Li4VO4F in Cc; DFT-r2SCAN; nearest-neighbour V–O distance 1.71 Å; nearest-neighbour Li–F distance 1.85 Å
Y5AuGa2 in I4/mcm; DFT-r2SCAN; nearest-neighbour Ga–Ga distance 2.56 Å; nearest-neighbour Y–Ga distance 2.99 Å; nearest-neighbour Y–Au distance 3.17 Å
La5Co19 in No. 166; DFT-r2SCAN; nearest-neighbour Co–Co distance 2.34 Å; nearest-neighbour La–Co distance 2.98 Å
Ca3Ir2Zn9 in No. 71; DFT-r2SCAN; nearest-neighbour Zn–Zn distance 2.51 Å; nearest-neighbour Ir–Zn distance 2.60 Å; nearest-neighbour Ca–Zn distance 2.97 Å; nearest-neighbour Ca–Ir distance 3.02 Å